DFT results

Ca2Pt4ZnSi3 (space group P-4m2) was studied in DFT-r2SCAN, where its position of the lowest plasmon resonance equals 15.00 eV. Within DFT-r2SCAN, CePd2Al2 (space group P4/nmm) is found to have a position of the lowest plasmon resonance of 12.32 eV. Within DFT-r2SCAN, NiRhP (space group P-62m) is found to have a position of the lowest plasmon resonance of 22.95 eV and a spectral width of the hyperbolic regime of 0.00 eV. Ru2AuAl3 (space group Cmmm) was studied in DFT-r2SCAN, where its position of the lowest plasmon resonance equals 19.00 eV and its spectral width of the hyperbolic regime equals 0.00 eV. jacutingaite (HgPt2Se3) was studied in DFT-r2SCAN, where its position of the lowest plasmon resonance equals 17.95 eV and its spectral width of the hyperbolic regime equals 0.00 eV. Mg2RuGe (space group P63/mmc) was studied in DFT-r2SCAN, where its position of the lowest plasmon resonance equals 16.62 eV and its T_lum (film thickness 10 nm) equals 39 %. G-phase Zr6Ni16Si7 was studied in DFT-r2SCAN, where its position of the lowest plasmon resonance equals 18.73 eV. Ni3Te2 (space group P21/m) was studied in DFT-r2SCAN, where its position of the lowest plasmon resonance equals 17.21 eV. AcRePO (space group P4/nmm) was studied in DFT-r2SCAN, where its position of the lowest plasmon resonance equals 12.20 eV. CsCl-type RuSi (space group Pm-3m) was studied in DFT-r2SCAN, where its position of the lowest plasmon resonance equals 23.84 eV. As8Te3 (space group R-3m) was studied in r2SCAN+rVV10, where its position of the lowest plasmon resonance equals 18.45 eV and its spectral width of the hyperbolic regime equals 0.00 eV. Within DFT-r2SCAN, Ni2GeP (space group Pbcm) is found to have a position of the lowest plasmon resonance of 19.80 eV. Within DFT-r2SCAN, Ti2MoGa (space group P4/mmm) is found to have a position of the lowest plasmon resonance of 15.32 eV and a spectral width of the hyperbolic regime of 0.00 eV. Pt5Ge (space group C2/m) was studied in DFT-r2SCAN, where its position of the lowest plasmon resonance equals 23.60 eV. Within r2SCAN+rVV10, LaSbS (space group P4/nmm) is found to have a position of the lowest plasmon resonance of 11.73 eV, a T_lum (film thickness 10 nm) of 49 % and a spectral width of the hyperbolic regime of 0.73 eV. Within DFT-r2SCAN, EuRu2Ge2 (space group I4/mmm) is found to have a position of the lowest plasmon resonance of 15.79 eV and a spectral width of the hyperbolic regime of 0.00 eV.